{"compound": "Rb₂NiS₂", "space_group": "Immm", "system": "(010) face, 10.7 Å thick", "method": "HSE06", "theoretical minimum vertical band gap [eV]": 1.540}
{"compound": "Zr₄GaSnN₂", "space_group": "P6̄m2", "system": "neutral V_Sn defect, supercell of 32 atoms", "method": "HSE06", "DOS within ~0.4 eV of EF [states/eV per atom]": 0.355}
{"compound": "Ti₃Ga", "space_group": "Pm3̄m", "method": "SG4", "remark": "doubtful", "average Fermi velocity [10⁵ m/s]": 2.031}
{"compound": "hexagonal ZnIn₂S₄", "space_group": "P3̄m1", "system": "Pb_In defect (6-fold site), sublattice concentration 1/12", "method": "LDA", "remark": "doubtful", "total spin moment per cell [μ_B]": 0.333, "maximum site-projected spin moment [μ_B]": 0.074}
{"compound": "PtPd9Bi2", "space_group": "P4/mmm", "method": "HSE03", "DOS within ~0.4 eV of EF [states/eV per atom]": 0.614}
{"compound": "CaY2Zn2", "system": "(100) film, about 12 Å thick (on the ordered crystal's own axes)", "method": "PBEsol", "DOS within ~0.2 eV of EF [states/eV per atom]": 1.112}
{"compound": "BaPb₄Te₅", "space_group": "Immm", "method": "HSE06", "E_form [eV/atom]": -0.77}
{"compound": "Mg₄AgIn₅", "system": "(110) film, ca. 9 Å thick, outermost indium exchanged for tin", "method": "PBEsol", "remark": "doubtful: a label or description may not fit the structure that was computed", "distance from a substituted site to the nearest host atom in the film [Å]": 2.874}